Formula  Functional  Sc-C bond length to the leaving ligand in the reactant [Å]  Total WMBO to the leaving ligand  Relaxed bond force constant k_relaxed for the bond that dissociates [N/m]  net Bader charge on the leaving group in the reactant [e]  Vertical bond dissociation energy, electronic energy only [kJ mol⁻¹]
gas-phase reaction Sc(nPr)Cl2 → ScCl2 + nPr  PBE0-D3(BJ)  2.124  0.81  180  -0.49  328
gas-phase reaction Sc(nPr)3 → Sc(nPr)2 + nPr  PBE0-D3(BJ)  2.189  0.71  158  -0.61  330